Computed values

* As3In4S4SbSn4 (R3m): DFT (LDA) DOS within ~0.4 eV of EF 0.142 states/eV per atom
* ClHoS (Pmmn), 2 GPa: rev-vdW-DF2 distance from sulfur to the furthest atom in its first coordination sphere 2.717 Å, volume change -6.130 %